DFT results

PBEsol, harmonic gives tetragonal Ta2NiH (I4/mcm) (element: H) a root-mean-square displacement of H along one axis at 298 K by PBEsol of 0.126 Å.